Computed values

Ga2SiSe (space group I-42d) by DFT-PBEsol => formation energy per atom -0.23 eV per atom